compound	system	functional	shortest Cr-C bond in the coordination sphere of the central atom [Å]	d$_{max}$(Cr-C), center to ligand [Å]	d_Cr-N (central atom-ligand bond) [Å]	IAO net atomic charge on the central chromium atom [e]	net Bader charge on the Cr center [e]
gaseous Cr(CO)5(NCMe)	NCMe: acetonitrile	PBE0-D3(BJ)	1.844	1.888	2.026	0.36	1.21
gaseous CrCp(CO)2(NO)	-	PBE0-D3(BJ)	1.840	2.214	1.661	0.61	1.24